{"compound": "amorphous In-Ga-O with In:Ga = 3:1", "system": "O atom (of a hydroxyl; neighbours Ga at 1.93 Å (which has 4 O), In at 2.23 Å (6 O); H at 0.980 Å; 0.98 Å from the defect) at interstitial H (charge +1; as a hydroxyl; nearest metals Ga at 2.5 Å, In at 2.7 Å, Ga at 2.9 Å, Ga at 3.2 Å and In at 3.2 Å)", "method": "LAK on r²SCAN geometries", "remark": "such values missed their lab check; a learned potential made the glass; the sign means little, as η is near 1", "¹⁷O quadrupolar coupling constant C_Q [MHz]": -6.00, "quadrupole asymmetry parameter η": 0.95}
{"compound": "bare m-HfO2(-111) surface", "system": "C atom (bonded to H and 2 C) of intact adsorbed hexafluoroacetylacetone (enol), surface coverage 0.76 nm⁻²", "method": "HSE06 ΔSCF on r²SCAN+rVV10 geometries", "remark": "its lab check passed, but had no case like this; at best metastable, as a reacted form is lower", "C 1s binding energy (referenced to the vacuum level of the adsorbate-free surface, calibrated to one measured line) [eV]": 289.77}
{"compound": "gas-phase dissociative ionization e⁻ + BCl2(NMe3) → BCl(NMe3) + Cl⁺ + 2 e⁻", "method": "B2GP-PLYP-D3(BJ)//ωB97X-D3(BJ)", "remark": "not checked against measurements", "0 K thermochemical limit for the reaction [eV]": 17.30}
{"compound": "Ru on Ni(110) in pseudomorphic registry", "method": "rev-vdW-DF2", "remark": "the same calculation in r2SCAN+rVV10 missed its lab check on wetting; the program warned about an electronic state", "formation energy per atom of monolayer 1 relative to the unstrained bulk metal (negative = wetting) [eV]": 0.72, "layer-resolved formation energy per atom, ML 2, relative to unstrained bulk metal [eV]": 0.41, "Δγ for the first monolayer, bulk-metal reference [J/m2]": 1.34, "first-layer binding energy per atom with respect to isolated gas-phase atoms (positive if bound) [eV]": 6.44, "subsurface burial energy of the first monolayer, per atom (negative if burial is favored) [eV]": -0.35}
{"compound": "Σ3 (112)[1-10] symmetric tilt grain boundary of CsCl-structured RuAl with substitutional S on Al sites", "system": "solute concentration per unit boundary area: 4.59 nm⁻²", "method": "r²SCAN + Landauer transport", "remark": "this method missed its lab check on pure metals' clean boundaries; may not be converged", "change in specific resistance relative to the clean grain boundary [fΩ m²]": 0.301, "Sharvin-corrected specific resistance [fΩ m²]": 0.956, "mean reflection coefficient for electrons [%]": 56.7, "areal Landauer conductance [×10¹⁵ S/m²]": 0.5925}
{"compound": "RP-phase Sr4Ti3O10 co-doped with 2 La at the Sr site and 2 Al at the Ti site per 2 f.u.", "system": "lowest arrangement found, stress-free, space group C2, the ideal Ruddlesden-Popper cell's axes a ≤ b", "method": "r²SCAN+rVV10", "remark": "this method missed its lab check; functionals disagree on whether it's polar", "soft TO mode frequency for E ∥ a [cm⁻¹]": 148, "soft-mode wavenumber along b [cm⁻¹]": 153, "soft-mode frequency (E ∥ c) [cm⁻¹]": 187, "ratio of the soft-mode dielectric strength to the ionic permittivity along a": 0.18, "fractional soft-mode contribution to ε_ion along b": 0.52, "ratio of the soft-mode dielectric strength to the ionic permittivity along c": 0.36}
{"compound": "cubic InP", "space_group": "F-43m", "system": "Ca_{In} defect, using elemental reference phases for the atomic chemical potentials", "method": "HSE06", "remark": "not checked against measurements", "formation energy for EF in the middle of the band gap [eV]": -0.13, "lowest-formation-energy charge state at midgap [e]": -1, "energy of formation for net charge 0 with the electron chemical potential at the VBM [eV]": 0.45, "energy of formation for net charge -1 with the electron chemical potential at the VBM [eV]": 0.58}
{"compound": "gaseous Ir(Me-amd)2", "system": "name: bis(N,N'-dimethylacetamidinato)iridium", "method": "PBE0-D3(BJ)//ωB97X-D3(BJ)", "remark": "not checked against measurements", "vertical ionisation energy (VIE) [eV]": 6.01}
{"compound": "W(NtBu)2(NMe2)2 adsorbed on Si(110), with one H on each top Si atom", "system": "associative (non-dissociative) adsorption at 0.60 nm⁻²", "method": "r²SCAN+rVV10", "closest nonbonded contact between adsorbate H and surface Si [Å]": 3.07}
{"compound": "α-Al2O3", "system": "As_{Al} defect", "method": "DD-RSH-CAM", "nearest-neighbour As–O distance, charge state -2 [Å]": 1.99, "As off-site displacement, q = -2 [Å]": 0.84, "nearest-neighbour As–O distance, charge state -4 [Å]": 1.86, "As off-site displacement, q = -4 [Å]": 1.17}
{"compound": "transition state (TS) of HfI4(g) + cyclo[OSiH2OSiH2OSiH2OSiH2](g) → Hf(OSiH2OSiH2OSiH2OSiH2I)I3(g)", "system": "singlet path; second reactant: a molecular model of a siloxane ring of four Si; surface modeled: silica", "method": "ωB97X-D3(BJ)", "remark": "another of the model's groups binds in the highest saddle, which may lie too low", "d(Si–I) of the forming bond [Å]": 2.62, "MBO of the forming Si–I bond": 0.81}
{"compound": "Si nitride Si-N bond cleavage by F⁻ (Si(NHSiH3)2(NH2)-NH2 cluster, water as solvent)", "system": "3 additional explicit water molecules, 1 M etchant, associative mechanism", "method": "r²SCAN-D4/SMD//B3LYP-D4", "remark": "this method missed its lab check; in ωB97M-V/SMD it lies below a neighboring minimum, so is no barrier from that side", "free energy of the hydrogen-transfer transition state TS2 with respect to the isolated reactants at 25 °C [kJ/mol]": 26.9}